Within DFT (r2SCAN), ScTi3Co4Ni4 (space group #8) (remark: doubtful) is found to have a mean distance from Co to its 6 nearest neighbours of 2.366 Å and a mean distance from Ni to its 6 nearest neighbours of 2.388 Å.